O-vacancy defect near the interface of an amorphous HfO2 film on amorphous Al2O3, d_int = 1.9 Å (in a-HfO2, from interface #1) by HISS (remark: one site in one model; shallow levels aren't counted; the defect moves or rebonds away from this site; a lower structure may be missing) => stable charge state q at EF = EV (amorphous HfO2) 2 e, q(EF = E_CBM), a-HfO2 -2 e